First-principles data

Task: estimate the DFT (r2SCAN) result for the sodium zinc phosphide NaZnP (P4/nmm).
Answer: calculated minimum direct band gap 1.21 eV

Task: estimate the DFT (r2SCAN) result for Zn3MoN4 (Pmn21).
Answer: calculated energy band gap 2.46 eV

Task: estimate the r2SCAN with spin–orbit coupling result for n-type conduction in Li3LaBi2 intermetallic (P-3m1) (remark: The undoped crystal's own electrons and holes change the coefficient by 10 μV/K or more up to 10¹⁹ per cm³ at 300 K, up to 10²⁰ at 600 K and up to 10²⁰ at 900 K, and the second set's often at heavier doping and lower temperature too. Those values hang on the overlap, and on giving electrons and holes the same relaxation time. r2SCAN can close a real gap. HSE06 gives these bands no gap).
Answer: thermopower at 900 K for a doping level of 1e+18 cm⁻³ -7 μV/K, thermopower at 900 K for a doping level of 1e+19 cm⁻³ -17 μV/K, thermopower at 900 K for a doping level of 1e+20 cm⁻³ -95 μV/K and thermopower at 900 K for a doping level of 1e+21 cm⁻³ -116 μV/K

Task: estimate the r2SCAN+U result for Ba2CrWO6 (I4/mmm).
Answer: single-axis rms displacement u_rms (Ba, 0 K) 0.036 Å, single-axis rms displacement u_rms (Cr, 0 K) 0.041 Å, single-axis rms displacement u_rms (W, 0 K) 0.026 Å and single-axis rms displacement u_rms (O, 0 K) 0.060 Å